Calculated properties

At the vdW-DF-C09 level, Sc2ZnCdSn2 in Amm2 (remark: doubtful: it includes the strain energy of another functional's geometry) shows an energy relative to the composition-weighted average of ScZnSn and ScCdSn in their P63/mmc forms of 16.07 meV/atom.

According to vdW-DF-C09, Sc4Zn3CdSn4 in Imm2 (remark: doubtful: it includes the strain energy of another functional's geometry) has an energy relative to the composition-weighted average of ScZnSn and ScCdSn in their P63/mmc forms of 7.395 meV/atom.

At the vdW-DF-C09 level, Sc4ZnCd3Sn4 in Imm2 (remark: doubtful: it includes the strain energy of another functional's geometry) shows an energy relative to the composition-weighted average of ScZnSn and ScCdSn in their P63/mmc forms of 6.786 meV/atom.